{"formula": "Ta2CSi", "sg": "P63/mmc", "case": "neutral Ta self-interstitial (Ta_i), supercell size: 32 atoms, reference: pure elements", "xc": "OFR2", "remark": "doubtful: it includes the strain energy of another functional's geometry", "defect formation energy [eV]": 2.55}
{"formula": "Sn2PtS2Se4", "sg": "P3m1", "case": "neutral Se vacancy (site 4 of 4), 36-atom cell, from the pure elements", "xc": "PET-MAD-S 1.6 (machine-learned potential)", "remark": "doubtful: it includes the strain energy of another functional's geometry", "defect formation energy [eV]": 1.53}
{"formula": "Hf4MgS8", "sg": "C2/m", "case": "neutral vacancy on the S sublattice (V_S) (site 1 of 3), supercell size: 26 atoms, reference: pure elements", "xc": "PET-OMat-S (machine-learned potential)", "defect formation energy [eV]": 3.90}
{"formula": "Ni2VTe3", "sg": "P21/m", "case": "neutral vacancy on the Ni sublattice (v_Ni) (8-fold site), supercell size: 24 atoms, reference: pure elements", "xc": "BEEF-vdW", "remark": "doubtful: it includes the strain energy of another functional's geometry", "defect formation energy [eV]": 0.78}
{"formula": "SnAg2Sc2S6", "sg": "C2/m", "case": "neutral antisite S on the Ag sublattice (S_Ag), supercell size: 33 atoms, reference: pure elements", "xc": "DFT (LDA)", "remark": "doubtful: it includes the strain energy of another functional's geometry", "defect formation energy [eV]": 0.90}
{"formula": "Cu2ZnI4", "sg": "P-42m", "case": "neutral Cu interstitial, 28-atom cell, from the pure elements", "xc": "r2SCAN+D3(BJ)", "remark": "doubtful: it includes the strain energy of another functional's geometry", "defect formation energy [eV]": 2.32}
{"formula": "SnMn4Ti", "sg": "F-43m", "case": "neutral antisite Ti on the Mn sublattice (Ti_Mn), supercell size: 24 atoms, reference: pure elements", "xc": "DFT (PBEsol)", "defect formation energy [eV]": -0.06}
{"formula": "BaCa3Al8", "sg": "P3m1", "case": "neutral Ca vacancy (next to 12 Al and 4 Ca), 36-atom cell, from the pure elements", "xc": "DFT (r2SCAN)", "defect formation energy [eV]": 2.10}
{"formula": "HfPTe", "sg": "C2/m", "case": "neutral Hf vacancy, 30-atom cell, from the pure elements", "xc": "hybrid DFT (HSE06)", "remark": "doubtful: it includes the strain energy of another functional's geometry", "defect formation energy [eV]": 5.36}
{"formula": "Ti3GeO8", "sg": "P2", "case": "neutral O self-interstitial (O_i), supercell size: 24 atoms, reference: pure elements", "xc": "rMS-RPBEl", "remark": "doubtful: it includes the strain energy of another functional's geometry", "defect formation energy [eV]": 2.86}
{"formula": "Au3Cu5Sn8", "sg": "P-3m1", "case": "neutral Sn vacancy (site 4 of 4), 48-atom cell, from the pure elements", "xc": "PET-OMat-S (machine-learned potential)", "defect formation energy [eV]": 1.19}
{"formula": "GaBa", "sg": "R-3m", "case": "neutral Ba self-interstitial (Ba_i), 28-atom cell, Ba-rich growth conditions", "xc": "MS0", "remark": "doubtful: it includes the strain energy of another functional's geometry", "defect formation energy [eV]": 1.61}
{"formula": "H-type La2Si2O7", "case": "neutral vacancy on the La sublattice (V_La) (site 1 of 4), supercell size: 44 atoms, reference: pure elements", "xc": "N12", "defect formation energy [eV]": 14.58}
{"formula": "GaCuSi2O6", "sg": "R3", "case": "neutral antisite Ga on the Si sublattice (Ga_Si) (site 2 of 2), supercell size: 40 atoms, reference: pure elements", "xc": "DFT (r2SCAN)", "defect formation energy [eV]": 1.86}
{"formula": "InSbGeTe4", "sg": "R3m", "case": "neutral vacancy on the Sb sublattice (V_Sb), supercell size: 28 atoms, reference: pure elements", "xc": "r2SCAN+rVV10", "defect formation energy [eV]": 1.45}
{"formula": "HfTa2Si2", "sg": "P4/mbm", "case": "neutral Si-on-Hf antisite, 40-atom cell, from the pure elements", "xc": "TM", "remark": "doubtful: it includes the strain energy of another functional's geometry", "defect formation energy [eV]": 2.92}